Calculated properties

Br4Cs2I2Ti (space group I4/mmm) by r2SCAN+rVV10 shifted to the HSE06 gap → RI (long-wavelength limit) 2.12, high-frequency dielectric constant 4.50, index of refraction n for 589 nm light 2.45, Δn (long-wavelength limit) 0.103, birefringence value (Δn) at λ = 589 nm 0.203, direct absorption onset at α = 1 μm⁻¹ 2.25 eV